first activated complex in the rupture of the Hf-O bond of the HfO2 model cluster Hf(OH)F2-OHf(OH)3 by the combined action of HF and H3O⁺ in aqueous medium, 3 further explicit waters, etchant at 1 mol/L, its parts already together, a path on which the metal first binds the new group; at this point: Hf-F forms by B3LYP-D4/C-PCM (remark: a structure keeps a stray imaginary mode) => Hf-O distance (bond to the leaving group) 1.964 Å, magnitude of the imaginary frequency 136 cm-1, Hf-F distance (forming bond) 2.799 Å, angle between the forming bond and the bond to the leaving group 73 degrees